DFT results

Within r²SCAN, a (111)-oriented B20 iron monogermanide surface (Ge-terminated, with 3 Fe beneath) is found to have a work function of 4.7 eV.
Within r²SCAN, a (112)-oriented YPdPtSi2 surface [P4/nmm, tetragonal] (PtSi-terminated, with Y2Pd2Si2 beneath) is found to have an outer atoms move out from slab middle (Si) of -0.18 Å and an outer atoms move out from slab middle (Pt) of -0.29 Å.